Formula, Case, Theory, Result
ZB Zn0.67Mg0.33O containing gallium dopants on 4.17% of cation sites and compensating cation vacancies at a site fraction of 2.08%, "fully relaxed, single Zn29Mg16Ga2O48 SQS", r2SCAN+rVV10, effective coordination of Mg atoms 4.0; average bond distance of Mg to its bonded neighbors 1.958 Å; effective coordination of Zn atoms 4.0; average bond distance of Zn to its bonded neighbors 1.968 Å; effective coordination of Ga atoms 4.0; average bond distance of Ga to its bonded neighbors 1.861 Å
"Mg/W-codoped Hf0.5Zr0.5O2 in the antipolar Pbca phase, 3.12 cation% Mg and 3.12 cation% W", "fully relaxed, single Hf15Zr15MgWO64 SQS", r2SCAN+rVV10, effective coordination of Mg atoms 6.4; average bond distance of Mg to its bonded neighbors 2.169 Å; effective coordination of Hf atoms 6.8; average bond distance of Hf to its bonded neighbors 2.133 Å; effective coordination of Zr atoms 6.8; average bond distance of Zr to its bonded neighbors 2.143 Å
"antipolar orthorhombic (Pbca) HfO2 with Mg on 3.12% of cation sites, compensating vacancies on 1.56% and uncompensated vacancies on 1.56% of O sites", "fully relaxed, single Hf31MgO62 SQS", r2SCAN+rVV10, effective coordination of Mg atoms 5.9; average bond distance of Mg to its bonded neighbors 2.124 Å; effective coordination of Hf atoms 6.6; average bond distance of Hf to its bonded neighbors 2.128 Å; effective coordination of O atoms 3.4; average bond distance of O to its bonded neighbors 2.127 Å